DFT results

NbNi2Si2 [I4/mmm]
functional: PET-OMAD-S (machine-learned potential)
isotropic shear modulus μ (Hill approximation): 62.28 GPa
VRH Young's modulus: 168.4 GPa
elastic stiffness c11: 232.9 GPa
elastic stiffness c12: 157.1 GPa
elastic stiffness c13: 164.7 GPa
elastic stiffness c33: 281.1 GPa

CaMgSe2 [R-3m]
functional: PET-OMat-S+D3(BJ) (machine-learned potential)
isotropic shear modulus μ (Hill approximation): 36.78 GPa
VRH Young's modulus: 91.03 GPa
elastic stiffness c11: 103.4 GPa
elastic stiffness c12: 32.89 GPa
elastic stiffness c13: 36.18 GPa
elastic stiffness c33: 102.5 GPa